Simulation summary

amorphous multicomponent oxide with In, Ga and Zn cations in a mole ratio of 1:3:6, O atom (bonded to 2 In, 1 Ga and 1 Zn; 2.98 Å from the defect) at an O vacancy (charge 0; the missing O was bonded to 1 In, 2 Ga and 1 Zn; nearest metals Ga at 1.6 Å, Ga at 1.7 Å, Zn at 1.8 Å, In at 2.8 Å and Ga at 3.2 Å) by r²SCAN (remark: such values missed their lab check; a learned potential made the glass) -> ¹⁷O QCC (C_Q) -2.62 MHz, η (EFG) 0.64
amorphous phase of InGaZnO$_4$ (3 K/ps quench), O atom (bonded to 1 In, 1 Ga and 1 Zn at 1.87 to 2.09 Å), defect-free quenched configuration #5 by LAK on r2SCAN geometries (remark: such values missed their lab check; a learned potential made the glass) -> ¹⁷O QCC (C_Q) 2.62 MHz
amorphous In2O3, O atom (bonded to 4 In; 3.02 Å from the defect) at an O vacancy holding one H (charge +1; as H on metal; the missing O was bonded to 3 In; nearest metals In at 2.1 Å, In at 2.3 Å, In at 3.1 Å, In at 3.7 Å and In at 3.9 Å) by r²SCAN (remark: such values missed their lab check; a learned potential made the glass; includes a lasting rearrangement of the glass) -> ¹⁷O QCC (C_Q) 1.78 MHz, η (EFG) 0.81
amorphous multicomponent oxide with In, Ga and Zn cations in a mole ratio of 2:1:1, O atom (bonded to 3 In; 3.94 Å from the defect) at interstitial H (charge -1; as H on metal; nearest metals In at 1.7 Å, Zn at 2.3 Å, Ga at 3.0 Å, In at 3.4 Å and In at 3.4 Å) by LAK on r2SCAN geometries (remark: such values missed their lab check; a learned potential made the glass; usually not the lowest form at this charge) -> ¹⁷O QCC (C_Q) 4.01 MHz
amorphous In-Ga-Zn oxide (In:Ga:Zn = 1:3:2), O atom (bonded to 2 Ga and 1 Zn; 2.61 Å from the defect) at interstitial H (charge -1; as a hydroxyl; nearest metals Zn at 2.6 Å, In at 2.6 Å, In at 2.7 Å, Ga at 3.0 Å and Ga at 3.1 Å) by HSE06 on r2SCAN geometries (remark: such values missed their lab check; a learned potential made the glass; metals trap two of the electrons, and in HSE06 such forms are almost never as stable as charge +1) -> ¹⁷O QCC (C_Q) 5.47 MHz
amorphous Ga-Zn-O with Ga:Zn = 1:5, O atom (bonded to 4 Zn; 2.77 Å from the defect) at interstitial H (charge -1; as H on metal; nearest metals Zn at 1.6 Å, Zn at 1.7 Å, Zn at 3.2 Å, Zn at 3.2 Å and Zn at 3.2 Å) by LAK on r2SCAN geometries (remark: such values missed their lab check; a learned potential made the glass; usually not the lowest form at this charge) -> ¹⁷O QCC (C_Q) 1.72 MHz
amorphous multicomponent oxide with In, Ga and Zn cations in a mole ratio of 1:2:1, O atom (bonded to 3 In and 1 Ga; 3.40 Å from the defect) at interstitial H (charge -1; as a hydroxyl; nearest metals Ga at 2.5 Å, Ga at 2.6 Å, Ga at 2.9 Å, Ga at 3.0 Å and Zn at 3.2 Å) by r²SCAN (remark: such values missed their lab check; a learned potential made the glass; metals trap two of the electrons, and in HSE06 such forms are almost never as stable as charge +1) -> ¹⁷O QCC (C_Q) -2.61 MHz, η (EFG) 0.83
amorphous multicomponent oxide with In, Ga and Zn cations in a mole ratio of 5:1:3, O atom (bonded to 3 In and 1 Zn; to 2 In and 1 Zn without the defect; 3.39 Å from the defect) at interstitial H (charge -1; as a hydroxyl; nearest metals Ga at 2.4 Å, Ga at 2.6 Å, Zn at 2.6 Å, In at 2.7 Å and In at 2.8 Å) by LAK on r2SCAN geometries (remark: such values missed their lab check; a learned potential made the glass; it may ionize in a larger cell; metals trap two of the electrons, and in HSE06 such forms are almost never as stable as charge +1; includes a lasting rearrangement of the glass) -> ¹⁷O QCC (C_Q) -2.24 MHz
amorphous multicomponent oxide with In, Ga and Zn cations in a mole ratio of 1:1:2, O atom (bonded to 2 Ga and 1 Zn at 1.81 to 1.91 Å), defect-free quenched configuration #4 by r2SCAN with semicore states (remark: such values missed their lab check; a learned potential made the glass) -> ¹⁷O QCC (C_Q) 5.92 MHz
amorphous In-Zn oxide (In:Zn = 5:1), O atom (bonded to 3 In at 2.10 to 2.15 Å), defect-free, quenched sample 1 by LAK on r2SCAN geometries (remark: such values missed their lab check; a learned potential made the glass) -> ¹⁷O QCC (C_Q) 4.99 MHz
Ga$_2$O$_3$ in the amorphous state, O atom (bonded to 3 Ga at 1.85 to 1.92 Å), defect-free quenched configuration #1 by HSE06 on r2SCAN geometries (remark: such values missed their lab check; a learned potential made the glass) -> ¹⁷O QCC (C_Q) 5.21 MHz
amorphous multicomponent oxide with In, Ga and Zn cations in a mole ratio of 3:2:1, O atom (bonded to 1 In, 1 Ga and 1 Zn at 1.81 to 2.07 Å), defect-free quenched configuration #2 by LAK on r2SCAN geometries (remark: such values missed their lab check; a learned potential made the glass) -> ¹⁷O QCC (C_Q) 3.58 MHz